Simulation summary

PbZrO3 in Amm2, +4.5% shear strain between [100] and [010] by mBJ → electron band mass 0.43 m_0
Ga1 Se2 Ta2 in R-3m, +1.5% (0001) biaxial strain by r2SCAN → density of states within about 0.2 eV of the Fermi energy 0.436 states/eV per atom